With HISS, we obtain for an O vacancy with added 2 H near the interface of amorphous HfO2 on amorphous InGaZn4O7 (1.8 Å into the amorphous HfO2 from interface 1) (remark: one site in one model; one charge is only metastable; the passivant doesn't stay bonded at the defect; the same calculation in HSE06 missed its lab check) a Fermi level above the amorphous InGaZn$_4$O$_7$ VBM at which charge states +4 and +2 have equal formation energy of 3.70 eV.